Computed values

compound, case, theory, remark, result
"otherwise clean silicon(001)-2×1, strained by −3.0% in-plane", "reaction SiH2* → SiH* + H* (decomposition of an adsorbed fragment; the group's H moves to a surface Si atom that is bonded to its site) bridging neighbouring atoms of two dimers in one row (Si and Si), cell cross-section 2.22 nm² parallel to the surface", r²SCAN+rVV10, -, "R(H-Si) in the transition-state geometry, new bond 1.71 Å; d(Si–H) at the TS (bond cleaved) 1.79 Å; lower-bound estimate of the transition structure's imaginary frequency 219 cm^-1"
W(110) (clean surface), "reaction C5H13O2Si* + H2 → C5H14O2Si + H* at a full inhibitor layer of trimethoxy(propyl)silane (bound by Si(nPr)(OMe)3 → SiC5H13O2* + CH2O* + ½ H2; 2.0 per nm²), cell footprint 1.48 nm²", r²SCAN+rVV10, the reference surface relaxed to a lower form, H–Si separation at the saddle point for the bond that forms 1.75 Å; transition-state distance of the cleaved H-H bond 2.07 Å; smallest of the 3 scissile silicon–tungsten bond distances at the transition state 2.54 Å; longest of the 3 scissile Si–W bond lengths in the TS geometry 2.99 Å; O-W interatomic distance at the TS geometry (shorter of two bonds broken in the reaction) 2.15 Å; oxygen–tungsten distance in the transition state for the longer of the two such bonds broken in the reaction 2.33 Å